Calculated properties

Crystal & Symmetry & Case & Functional & Remark & ΔE$_B$(N 1s) relative to the perfect crystal [eV] \\
\hline
wurtzite GaN & P63mc & Be on Ga's site next to interstitial H, charge 0, atom: N with 1 H at 1.01 Å and 3 Ga at 1.94 Å, 1.0 Å from the defect & PBEsol ΔSCF on r²SCAN geometries & such values missed their lab check & 0.69 \\